r2SCAN predicts that the (11-22) surface of LaPt5 (space group P6/mmm) has a surface energy of 1.9 J/m².
r2SCAN gives a TiS(101̄2) slab (space group P6₃/mmc) a surface energy of 1.2 J/m².
r2SCAN predicts that a SmPt₃B(111) slab (space group P4mm) has a surface energy of 1.4 J/m².
r2SCAN+rVV10 predicts that the (01-11) surface of Zn5Te4Se (space group P3m1) (remark: perhaps lowered by a distortion) has a surface energy of 0.5 J/m².
r2SCAN predicts that an Y₂FeCrO₆(211̄) slab (space group P2₁/c) has a surface energy of 1.5 J/m².
r2SCAN predicts that an AgAu₅Si(113) slab (space group P4/mmm) has a surface energy of 0.9 J/m².
r2SCAN+rVV10 gives a CaLa₂TiO₆(101̄) slab (space group P2₁/c) a surface energy of 1.3 J/m².
r2SCAN+rVV10 gives a Mg₄CdTe₅(312) slab (space group I4̄) a surface energy of 0.5 J/m².
r2SCAN predicts that a SrPd₃Bi₂(100) slab (space group C2/m) has a surface energy of 0.7 J/m².
r2SCAN gives the (10-12) surface of Ti2Ni3Zn (space group P63/mmc) a surface energy of 2.1 J/m².
r2SCAN predicts that the (111) surface of MnFeGa2 (space group P4/mmm) has a surface energy of 1.3 J/m².
r2SCAN gives a CaCd₃O₄(201) slab (space group Cmmm) a surface energy of 0.8 J/m².
r2SCAN gives a MgAg₂Cd(311) slab (space group Fm3̄m) a surface energy of 1.0 J/m².
r2SCAN predicts that a CuGeAsTe(111) slab (space group Pmn2₁) (remark: perhaps lowered by a distortion) has a surface energy of 0.5 J/m².
r2SCAN predicts that a ThRu₃Si₂(101̄1) slab (space group P6/mmm) has a surface energy of 2.1 J/m².
r2SCAN predicts that the (302) surface of SrPd2Tl2 (space group Pnma) has a surface energy of 0.7 J/m².
r2SCAN gives a beta-PtO₂(110) slab a surface energy of 1.5 J/m².
r2SCAN predicts that a CaNiAs(101) slab (space group I4₁md) (spin-paired calculation) has a surface energy of 1.1 J/m².
r2SCAN+U+rVV10 gives a Na₂Mn(SO₄)₂(010) slab (space group C2/c) a surface energy of 0.6 J/m².
r2SCAN gives the (105) surface of CdZn7Sn8As16 (space group I-4) a surface energy of 0.7 J/m².
r2SCAN gives a ScMoSi(210) slab (space group Pnma) a surface energy of 2.0 J/m².
r2SCAN gives a Fe₂CoAl₄(211) slab (space group I4/mmm) a surface energy of 1.9 J/m².
r2SCAN+rVV10 gives a Sn₅Se₇(201̄) slab (space group C2/m) a surface energy of 0.3 J/m².
r2SCAN predicts that the (010) surface of alumotantite (AlTaO₄) has a surface energy of 1.4 J/m².
r2SCAN predicts that a MgZn₁₅Be₁₆Te₃₂(211) slab (space group I4̄m2) has a surface energy of 0.5 J/m².
r2SCAN predicts that a PbTi₂SnO₆(010) slab (space group Amm2) has a surface energy of 0.9 J/m².
r2SCAN gives a Fe₄Ir(501) slab (space group I4/m) a surface energy of 2.7 J/m².
r2SCAN predicts that a Mg₈Hg₁₆Cd₇SnS₃₂(114) slab (space group I4̄2m) has a surface energy of 0.3 J/m².
r2SCAN gives the (111) surface of Zr4Rh2O (space group Fd-3m) a surface energy of 1.9 J/m².
r2SCAN gives a BaPtAuSn₂(113) slab (space group P4/nmm) a surface energy of 0.8 J/m².
r2SCAN+U gives the (311) surface of MnRh2O4 (space group Fd-3m) a surface energy of 1.7 J/m².
r2SCAN predicts that a Sc₃Se(121) slab (space group Pnma) has a surface energy of 1.1 J/m².